| Crystal | Symmetry | Case | Functional | Result |
|---|---|---|---|---|
| Hf7Cu10 | Cmce | (221) face | r2SCAN | surface energy 2.16 J/m2 |
| Bi2Al4O9 | Pbam | temperature: 300 | Boltzmann equation in r²SCAN | mean lattice thermal conductivity in r2SCAN at 300 K 9.05 W/(m K); lattice thermal conductivity in its worst direction at 300 K by the Boltzmann equation in r2SCAN 8.06 W/(m K); ratio of the best direction's lattice thermal conductivity to the worst's at 300 K by the Boltzmann equation in r2SCAN 1.25; mean width of the phonons, as a share of their frequency, in r2SCAN at 300 K 1.2 %; share of the lattice thermal conductivity that is tunnelling between modes at 300 K by the Boltzmann equation in r2SCAN 5.58 % |
| LuPtSn | F-43m | - | r2SCAN | net magnetic moment 0.00 μB/atom |
| CoO2 | Pnnm | - | r²SCAN+U | bulk modulus 247 GPa |
| ordered HgTe0.5S0.5 | I-42d | - | r2SCAN | volume 30.6 Å³/atom |
| Tb4HfAl15 | R-3m | - | r2SCAN | bulk modulus 87 GPa |
| Nb3Mo4 | R-3m | (11-20) face | r2SCAN | work function 4.48 eV |
| Re3CN | P63mc | - | r2SCAN | density 17.83 g/cm³; energy above competing phases 189 meV/atom; cohesive energy 6.90 eV/atom; states at Fermi level 0.48 per eV per atom |